compound & space group & functional & result \\
\hline
CoIrPd & Pmmn & DFT-r2SCAN & unscreened plasma energy of free electrons 5.01 eV; least unscreened plasma energy over polarisations 4.34 eV; plasmonic quality −ε1/ε2 at 633 nm 0.52; sunlight absorbed by an opaque piece 27 %; daylight through a 10 nm film 13 %; width of hyperbolic range 0.00 eV \\
Ba$_{2}$RhPt$_{3}$Sb$_{4}$ & P-4m2 & DFT-r2SCAN & unscreened plasma energy of free electrons 4.06 eV; least unscreened plasma energy over polarisations 1.96 eV; lowest plasmon 12.47 eV; plasmonic quality −ε1/ε2 at 633 nm 0.12; sunlight absorbed by an opaque piece 46 %; daylight through a 10 nm film 38 % \\
MgPdRh$_{2}$O$_{6}$ & Cmmm & DFT-r2SCAN & unscreened plasma energy of free electrons 1.75 eV; least unscreened plasma energy over polarisations 1.14 eV; lowest plasmon 9.52 eV; sunlight absorbed by an opaque piece 71 %; daylight through a 10 nm film 61 %; width of hyperbolic range 0.00 eV \\
Ta$_{4}$AuGaC$_{2}$ & P-6m2 & DFT-r2SCAN & unscreened plasma energy of free electrons 3.88 eV; least unscreened plasma energy over polarisations 1.84 eV; lowest plasmon 19.83 eV; plasmonic quality −ε1/ε2 at 633 nm 0.01; sunlight absorbed by an opaque piece 43 %; daylight through a 10 nm film 23 % \\
TaFeRhZn & F-43m & DFT-r2SCAN & unscreened plasma energy of free electrons 2.27 eV; lowest plasmon 16.25 eV; sunlight absorbed by an opaque piece 46 %; daylight through a 10 nm film 22 %; mean interband ε2 from 800 to 2500 nm 35 \\
La$_{2}$Pd$_{3}$GeSi$_{4}$ & P-4m2 & DFT-r2SCAN & unscreened plasma energy of free electrons 4.01 eV; least unscreened plasma energy over polarisations 2.51 eV; lowest plasmon 15.35 eV; plasmonic quality −ε1/ε2 at 633 nm 0.05; sunlight absorbed by an opaque piece 42 %; daylight through a 10 nm film 26 % \\
PaCoAu & Cmcm & DFT-r2SCAN & unscreened plasma energy of free electrons 4.05 eV; least unscreened plasma energy over polarisations 1.91 eV; lowest plasmon 13.13 eV; sunlight absorbed by an opaque piece 43 %; daylight through a 10 nm film 18 %; width of hyperbolic range 0.00 eV \\
CaRu$_{2}$Ge$_{2}$ & I4/mmm & DFT-r2SCAN & unscreened plasma energy of free electrons 2.98 eV; least unscreened plasma energy over polarisations 2.21 eV; lowest plasmon 18.91 eV; sunlight absorbed by an opaque piece 51 %; daylight through a 10 nm film 33 %; width of hyperbolic range 0.00 eV \\